| compound | space group | method | calculated smallest valence-to-conduction band separation at the same k-point [eV] | observed |
|---|---|---|---|---|
| Ba3PI3 | Pm-3m | HSE | 1.38 | - |
| ThTiO4 (thorium titanium oxide) | No. 88 | HSE | 5.55 | - |
| BaAlGeH | No. 156 | HSE | 1.63 | - |
| La3AcO4F4 | No. 160 | HSE | 5.72 | - |
| CoScO3 (cobalt scandium oxide) | No. 161 | HSE | 3.50 | - |
| ZnGaAsTe | No. 9 | HSE | 1.64 | - |
| Ca10V6O25 | P-6 | HSE | 3.80 | - |
| ordered SeBr1.5Cl1.5 | No. 2 | r2SCAN+D4 | 1.57 | - |
| Li2ZnSe2 (lithium zinc selenide) | No. 156 | r2SCAN+rVV10 | 2.03 | - |
| Cs3PO2S2 | No. 62 | HSE | 4.64 | - |
| LiMnSb (lithium manganese antimonide) | No. 186 | HSE | 1.57 | - |
| Cd4P2Se | P42/nmc | HSE | 0.69 | - |
| CsK2As7P4 | P-1 | HSE | 2.17 | - |
| Na2AsS2Cl | Pc | HSE | 2.19 | - |
| 2H-lead(II) iodide | - | HSE | 2.91 | band gap = 2.53 eV (low temperature, exciton energy plus binding energy, exciton spectroscopy) |
| Cs2SbO2(AsO4) | No. 11 | HSE | 4.64 | - |